With r2SCAN+rVV10, we obtain for a thin film exposing the (110) face of PbSnTe2 (approx. thickness: 10 Å, orientation: {100} (parent cubic basis)) an ionization potential (IP) of 4.06 eV.